Computed values

cubic Al4CuIr3 (space group Im-3m, no. 229) was studied in r2SCAN meta-GGA, where its density equals 11.64 g/cm³, its energy above competing phases equals 54 meV/atom, its cohesive energy equals 5.78 eV/atom and its states at Fermi level equals 0.37 per eV per atom.
orthorhombic Mo3OsTi2V (space group Pnma, no. 62) was studied in r2SCAN meta-GGA, where its bulk modulus equals 228 GPa.
Within r2SCAN meta-GGA, the (310) surface plane of cubic Ba4Ir4LaO24Sr3Ta4 (space group P-43m, no. 215) is found to have a surface energy of 1.09 J/m2.
The (10-11) surface plane of rhombohedral Ba3O8Ta2 (space group R-3m, no. 166) was studied in r2SCAN meta-GGA (remark: about 1.9 eV more on a face of like energy), where its semilocal ionisation energy equals 5.05 eV and its semilocal electron affinity equals -0.17 eV.
Within r2SCAN meta-GGA, tetragonal BiGa4In12P15 (space group P-4m2, no. 115) is found to have a shear modulus of 37 GPa and a Young's modulus of 94 GPa.
Within r2SCAN meta-GGA, tetragonal La2O9Rb2Ta2 (space group P4/mmm, no. 123) is found to have an energy of formation of -3.05 eV/atom.
Within r2SCAN meta-GGA, rhombohedral AlO3Y (space group R-3c, no. 167) is found to have a static permittivity of 43.6. As measured, AlO3Y (Pnma) has a static permittivity of 15.7 (at 10 GHz).
orthorhombic Hf4N2Si (space group Cmcm, no. 63) was studied in r2SCAN meta-GGA, where its density equals 12.45 g/cm³, its energy above competing phases equals 85 meV/atom, its cohesive energy equals 7.02 eV/atom and its states at Fermi level equals 0.38 per eV per atom.
The (101) surface plane of triclinic Cl8GeH8S8Zn7 (space group P1, no. 1) was studied in r2SCAN meta-GGA (remark: perhaps lowered by a distortion), where its surface energy equals 0.24 J/m2.
Within r2SCAN meta-GGA, the (001) surface plane of orthorhombic Mg15S12Se2Te (space group Imm2, no. 44) is found to have a surface energy of 0.39 J/m2.
RaLa24As23 (space group C2) was studied in r2SCAN+rVV10, where its energy of formation equals -1.47 eV/atom.
Within r2SCAN meta-GGA, CuAg5 (space group P4/mmm) is found to have a net moment of 0.00 μB/atom.
Within an optimally tuned hybrid (PBE-based), rhombohedral B2O7Si2 (space group R-3, no. 148) is found to have a computed excess of the least direct gap over the band gap, by the optimally tuned hybrid of 0.17 eV, a tuned share of exact exchange at short range of 39.9 % and a spread of the Wannier function that it's tuned on of 1.39 Å².
orthorhombic CaCrO3 (space group Pnma, no. 62) was studied in r2SCAN meta-GGA, where its density equals 4.45 g/cm³, its energy above competing phases equals 33 meV/atom and its cohesive energy equals 5.50 eV/atom.
trigonal Li17N17Zr9 (space group P3m1, no. 156) was studied in r2SCANh, where its computed band gap with spin-orbit coupling equals 1.62 eV, its density equals 4.32 g/cm³ and its energy above competing phases equals 42 meV/atom.
monoclinic Al7Co2Fe2 (space group C2/m, no. 12) was studied in r2SCAN meta-GGA, where its mean energy of a set of vacancies equals 1.04 eV.